{"compound": "Pt2AlSi3", "space_group": "P-4m2, tetragonal", "method": "r2SCAN meta-GGA", "formation enthalpy [eV per atom]": -0.64}
{"compound": "Sc2HfN3", "space_group": "P-3m1, trigonal", "method": "r2SCAN meta-GGA", "formation enthalpy [eV per atom]": -2.15}
{"compound": "Y2BiO2", "space_group": "I4/mmm", "method": "r2SCAN+rVV10", "formation enthalpy [eV per atom]": -2.99}
{"compound": "Na2NiF4", "space_group": "Pbam, orthorhombic", "method": "r2SCAN meta-GGA", "formation enthalpy [eV per atom]": -2.68}
{"compound": "WMo(BO3)2", "space_group": "R-3, rhombohedral", "method": "r2SCAN+U", "formation enthalpy [eV per atom]": -2.28}
{"compound": "RbNaHgSnTe4", "space_group": "I-4, tetragonal", "method": "r2SCAN meta-GGA", "formation enthalpy [eV per atom]": -0.62}
{"compound": "CdCN2", "space_group": "P63/mmc, hexagonal", "method": "r2SCAN+D4", "formation enthalpy [eV per atom]": -0.04}
{"compound": "delafossite CuRhO2", "method": "HSE06 hybrid DFT", "formation enthalpy [eV per atom]": -0.82}
{"compound": "In2Al3BiSb4", "space_group": "R3m, rhombohedral", "method": "HSE06+D3", "formation enthalpy [eV per atom]": -0.09}
{"compound": "Pt2ThSe4", "space_group": "P42/mmc, tetragonal", "method": "r2SCAN meta-GGA", "formation enthalpy [eV per atom]": -1.08}
{"compound": "SbF3", "space_group": "Pm-3m", "experiment": "SbF3 (orthorhombic, Ama2): formation enthalpy -915.5 kJ/mol (298 K)", "method": "r2SCAN meta-GGA", "formation enthalpy [eV per atom]": -2.30}
{"compound": "YAlF6", "space_group": "Fm-3m, cubic", "method": "PBE0", "formation enthalpy [eV per atom]": -4.05}